Simulation summary

At the r2SCAN level, Y4CuZn2Ga in R-3m shows a number of electrons in occupied 4d states per Y atom of 2.3, a band center ε_4d − EF of occupied Y states of -1.89 eV, a number of electrons in occupied 3d states per Cu atom of 9.7, a band center ε_3d − EF of occupied Cu states of -3.05 eV, a number of electrons in occupied 3d states per Zn atom of 9.9 and a band center ε_3d − EF of occupied Zn states of -7.31 eV.
At the r2SCAN level, CaMg2Zn2Sn2 in R-3m shows a reflectivity at 450 nm of 65 %, a reflectivity at 550 nm of 62 %, a reflectivity at 633 nm of 58 % and a reflectivity at 650 nm of 58 %.
According to r2SCAN, MgAg2 in Cmcm has a mean net atomic charge of Mg from Bader analysis of 1.56 e and a mean net atomic charge of Ag from Bader analysis of -0.78 e.
According to r2SCAN, HfTi2B6 in P6/mmm has a ⟨ε2^inter⟩ (800–2500 nm) of 35.